First-principles data

Calculations on AlCl₄Li in I4̄ with LDA yield a reflectance at a wavelength of 58.4 nm from time-dependent density functional theory of 5.7 %, a reflectance at a wavelength of 30.4 nm from time-dependent density functional theory of 0.20 %, a 1/α at 58.4 nm (TDDFT) of 14.5 nm, a 1/α at 30.4 nm (TDDFT) of 496.8 nm and a ratio of the absorption depth at 30.4 nm to that at 58.4 nm of 34.3.
Calculations on Br₃Cl₃CuNb in R3 with r2SCAN yield a V/N of 28.7 A^3/atom.